| crystal | symmetry | case | theory | remark | result | experiment |
|---|---|---|---|---|---|---|
| tetragonal MnRhO4 | #109 | - | HSE06 | - | theoretical least direct gap 1.75 eV | - |
| Ni2Ga2O5 | Cm | - | r²SCAN+U | - | formation energy -1.69 eV/atom | - |
| monoclinic PrZrCl7 | #7 | - | r²SCAN+rVV10 | 4f moments left out | net magnetic moment 0.00 μB/atom | - |
| cubic Pd2TiTl | #225 | - | r2SCAN | - | density 11.47 g/cm³; energy above competing phases 126 meV/atom; cohesive energy 4.10 eV/atom; states at Fermi level 0.83 per eV per atom | - |
| CeFe2BeB5 | Imm2 | - | HSE06 | - | theoretical band gap 0.00 eV | - |
| trigonal SrMnSO6 | #149 | - | r²SCAN+U | the magnetic order is undecided | largest atomic moment 2.59 μB; magnetisation 0.33 T; lead of parallel spins over the best other order 0.0 meV per magnetic atom | - |
| orthorhombic TiFeSi | #62 | j: 0.7, double counting: fixed, bands: pbesol, kelvin: 600 | PBEsol+DMFT at 600 K with J = 0.7 eV and a fixed double counting, paramagnetic | - | paramagnet's gap by DMFT 0.0 eV; mass enhancement by DMFT 1.90; electronic heat capacity coefficient γ by DMFT, per formula unit 23.7 mJ/(mol K²); paramagnet's largest lasting local moment along one axis by DMFT 0.90 μB; largest instantaneous local moment along one axis by DMFT 1.87 μB | - |
| hexagonal bismuth ferrite | #185 | - | r²SCAN+rVV10 | - | net magnetic moment 0.00 μB/atom | BiFeO3 (perovskite): saturation moment per atom 0.01 μB (in a saturating field, 5 K, weak ferromagnetism of canted antiferromagnet, epitaxial film, SQUID magnetometry) |
| monoclinic NbOF | #10 | - | r2SCAN | - | formation energy -2.79 eV/atom | - |
| orthorhombic Cu2Ge2O5 | #65 | - | r2SCAN | - | formation energy -1.25 eV/atom | - |
| Fe2Co12P7 | P-6 | - | r2SCAN | - | net magnetic moment 0.25 μB/atom | - |
| tetragonal Li2AuF6 | #136 | - | r2SCAN | - | largest atomic moment 0.40 μB; magnetisation 0.00 T; lead of parallel spins over the best other order -28.4 meV per magnetic atom | - |
| monoclinic NiTi2NbN5 | #8 | - | r2SCAN | - | density 5.20 g/cm³; energy above competing phases 110 meV/atom; cohesive energy 6.03 eV/atom | - |
| orthorhombic TiVO4 | #38 | - | r²SCAN+U | - | bulk modulus 203 GPa | - |
| triclinic (ClO2)Sc4Ge4OF27 | #1 | - | r²SCAN+rVV10 | - | volume 14.3 Å³/atom | - |
| Fe4S3 | Cmcm | - | r²SCAN+rVV10 | - | volume 17.4 Å³/atom | - |